With rev-vdW-DF2, we obtain for Al(iPr-amd)Cl adsorbed on Al-terminated NiAl(100) (iPr-amd: N,N'-diisopropylacetamidinate) a nearest-neighbour distance from adsorbate Al to surface Al of 2.49 angstrom, a nearest-neighbour C_ads–Al_surf distance of 2.06 angstrom, a nearest-neighbour N_ads–Al_surf distance of 2.02 angstrom, an intra-adsorbate Al–C bond length of 2.50 angstrom, a length of the longest C-C bond within the adsorbed species of 1.53 angstrom and an intra-adsorbate Al–N bond length of 1.97 angstrom.

With rev-vdW-DF2, we obtain for adsorbed AlHCl2 on Al-terminated Ni2Al3(10-11) a nearest-neighbour distance from adsorbate Al to surface Al of 2.54 angstrom, a nearest-neighbour Cl_ads–Al_surf distance of 2.38 angstrom, an intra-adsorbate Al–Cl bond length of 2.35 angstrom and an intra-adsorbate Al–H bond length of 1.59 angstrom.

Calculations on AlCl3 on the Al-precovered (16.4 atoms nm⁻²), Al/Sc-terminated Al3Sc(111) surface (lateral cell area: 1.16 nm²) with rev-vdW-DF2 (remark: the surface itself rearranges; an adsorbed state may be short-lived) yield a nearest-neighbour distance from adsorbate Al to surface Al of 2.75 angstrom, a nearest-neighbour Cl_ads–Al_surf distance of 2.42 angstrom and a longest aluminum-chlorine bond length in the adsorbate of 2.35 angstrom.

Calculations on AlH(CH3) adsorbate on D0₂₃-type ZrAl3(110), Al termination with rev-vdW-DF2 yield a nearest-neighbour distance from adsorbate Al to surface Al of 2.66 angstrom, a nearest-neighbour Al_ads–Zr_surf distance of 2.79 angstrom, a nearest-neighbour H_ads–Al_surf distance of 1.72 angstrom, an intra-adsorbate Al–C bond length of 1.97 angstrom, an intra-adsorbate C–H bond length of 1.10 angstrom and an intra-adsorbate Al–H bond length of 1.86 angstrom.